Computed values

B2PN (P-4m2) by TPSS (remark: doubtful: it includes the strain energy of another functional's geometry) -> BN–BP mixing energy (F-43m endmembers as reference) 534.3 meV per atom